* CuNiO2 (space group C2/m, No. 12), -1% equibiaxial strain in (001): LDA DOS near EF (about ±0.2 eV) 0.368 states/eV per atom, average Fermi velocity 2.360 10⁵ m/s, spin polarisation near the Fermi level 51.71 %, largest on-site spin moment 0.991 μB